Simulation summary

TASK on r2SCAN geometries predicts that GaP (F-43m) with C on 1.56% of the Ga sites (3.9×10²⁰ cm⁻³) (periodic array of neutral dopants, at the undoped r2SCAN lattice, no spin-orbit coupling) (remark: not checked against measurements) has a C contribution to the conduction band minimum of 5.6 % and a minority-spin CBM minus majority-spin CBM of 0.029 eV.